Calculated properties

CH3CH(CH3)O adsorbed on N/Ti-terminated TiN(100) by rev-vdW-DF2 → shortest adsorbate-to-substrate O–Ti bond distance 1.86 angstrom, C–C bond distance in the adsorbate 1.53 angstrom, length of the C–O bond in the adsorbed state 1.40 angstrom